Formula & System & Method & Remark & Result \\
\hline
SiO$_2$(0001) (α-quartz, 9.7 geminal SiOH/nm²) & etch step (*O)SiF3 + FNO(g) → *ONO + SiF4(g) (FNO breaking the last Si-O back bond; once the site has reacted with 1 HF), supercell cross-section 1.44 nm² & transition-state theory on RPBE//r2SCAN+rVV10 & r2SCAN+rVV10 missed its lab check on barriers; a lower path may exist & decadic logarithm of the barrier-crossing frequency per vacant site in s⁻¹ from the gas at 1 Torr and 25 °C -26.3; decadic logarithm of the barrier-crossing frequency per vacant site in s⁻¹ from the gas at 1 Torr and 250 °C -14.9; decadic logarithm of the barrier-crossing frequency per vacant site in s⁻¹ from the gas at 1 Torr and 600 °C -8.6 \\
reaction of IrF$_6$(g) with 3 H$_2$O(g) to give Ir(s), 3/2 O$_2$(g) and 6 HF(g) & - & CCSD(T) with measured sublimation enthalpies & - & enthalpy change of the reaction at 298 K -0.34 eV \\